half-Heusler VCoSb; r²SCAN; magnetic moment on the vanadium atom: 1.56 μ_B; magnetic moment on the cobalt atom: -0.73 μ_B; magnetic moment on the antimony atom: -0.05 μ_B
Na2LiHgF6 (P1); r²SCAN; magnetic moment on the mercury atom: 0.33 μ_B
Ti$_{5}$Mn$_{4}$Co intermetallic (P4/mmm); r²SCAN; magnetic moment on the cobalt atom: -1.07 μ_B
Ni2RhIr (Cm); r²SCAN; magnetic moment on the rhodium atom: 0.30 μ_B; magnetic moment on the iridium atom: 0.22 μ_B
rubidium mercury fluoride (Rb$_{5}$Hg$_{2}$F$_{12}$) (C2/m); r²SCAN; magnetic moment on the mercury atom: 0.15 μ_B
Fe3Pt3Cu2 (Immm); r²SCAN; magnetic moment on the copper atom: 0.04 μ_B
As1 Cr2 Mn1 O8 (Cmmm); r2SCAN+U; magnetic moment on the manganese atom: -2.44 μ_B; magnetic moment on the chromium atom: 2.10 μ_B
EuGaTeO6 (P312); r²SCAN; magnetic moment on the europium atom: 5.98 μ_B
Al2 Co2 Ir1 Mn2 Rh1 (P-4m2); r²SCAN; magnetic moment on the manganese atom: 3.24 μ_B; magnetic moment on the rhodium atom: 0.23 μ_B; magnetic moment on the iridium atom: 0.09 μ_B; magnetic moment on the aluminum atom: -0.08 μ_B
Mg$_{4}$VRh$_{5}$ intermetallic (P4/mmm); r²SCAN; magnetic moment on the vanadium atom: 0.52 μ_B
bismuth titanium ruthenium oxide (Bi$_{6}$Ti$_{3}$RuO$_{18}$) (P1); r²SCAN; magnetic moment on the ruthenium atom: 1.01 μ_B
potassium plutonium oxide (K$_{5}$Pu$_{3}$O$_{12}$) (P-62m); r2SCAN+U; magnetic moment on the plutonium atom: 1.65 μ_B
TiFeZn4 (F-43m); r²SCAN; magnetic moment on the titanium atom: -1.37 μ_B; magnetic moment on the iron atom: 2.82 μ_B; magnetic moment on the zinc atom: -0.05 μ_B
thallium tungsten fluoride (Tl$_{3}$WF$_{6}$) (C2/m); r2SCAN+U; magnetic moment on the tungsten atom: 1.50 μ_B
Br8 Ge2 Na1 Pu1 (P-1); r2SCAN+U; magnetic moment on the plutonium atom: 4.81 μ_B
CrCo$_{3}$Ir$_{12}$ intermetallic (P4/mmm); r²SCAN; magnetic moment on the chromium atom: -2.28 μ_B